Simulation summary

SnPbGe2 in Pmm2, In substituting for Sn, 12.5% In
functional: PBEsol
unit-cell edge length a: 4.148 Å
b lattice parameter: 4.447 Å
c: 6.485 Å
average nearest-neighbor distance at the 4-coordinate dopant site: 2.773 Å
atomic volume change ΔΩ/Ω0: -0.502 %

Zr2S2TeSe, ultrathin sheet
functional: PBEsol
unit-cell edge length a: 3.722 Å
mean nearest-neighbour distance: 2.618 Å
thickness excluding van der Waals radii: 3.311 Å
mean nearest-neighbour (NN) distance of selenium for a coordination number of 3: 2.682 Å
mean nearest-neighbour (NN) distance of tellurium for a coordination number of 3: 2.912 Å

NiSi3P4 in #121, As-for-Si substitution (site 2 of 2), on 1 of 12 sublattice sites
functional: r²SCAN
unit-cell edge length a: 5.185 Å
c: 10.35 Å
average nearest-neighbor distance at the 4-coordinate dopant site: 2.360 Å
atomic volume change ΔΩ/Ω0: 0.789 %

AlGa2AsSb2 in #156, Si-for-Sb substitution (next to 3 Al and 1 Ga), on 1 of 8 sublattice sites
functional: PBEsol
unit-cell edge length a: 4.198 Å
c: 10.32 Å
average nearest-neighbor distance at the 4-coordinate dopant site: 2.425 Å
atomic volume change ΔΩ/Ω0: -2.268 %